BaSi2O5(100) on top of MoSe2(0001) by r²SCAN+rVV10 with HSE06 band edges → ΔEv (BaSi2O5 relative to MoSe2) -0.705 eV, ΔEc (BaSi2O5 relative to MoSe2) 4.57 eV